First-principles data

| formula | space group | system | theory | remark | substitution energy E$_{sub}$ [eV] |
|---|---|---|---|---|---|
| Ba$_2$MgAu$_3$Zn$_4$ | P-4m2, no. 115 | Mn substituting for Mg, 1 out of 4 | r2SCAN | - | 0.55 |
| Te$_2$Se | R3m, no. 160 | Sb substituting for Se, 1 out of 16 | r2SCAN+rVV10 | doubtful: it includes the strain energy of another functional's geometry | 0.89 |
| Mg5Ni | P-62m | Sn substituting for Mg (next to 10 Mg and 2 Ni), 1 in 30 | r2SCAN+rVV10 | doubtful | -0.64 |
| Pt$_3$In$_7$ | Im-3m, no. 229 | Cu substituting for In (4-fold site), 1 out of 28 | PBEsol | doubtful | 1.42 |